Computed values

[DFT (r2SCAN)] Ca6Al2O [Fm-3m]: density of electronic states g(E) within roughly 0.2 eV on either side of the Fermi level = 1.011 states/eV per atom, C11 = 31.23 GPa, C12 = 41.38 GPa, C44 = 35.81 GPa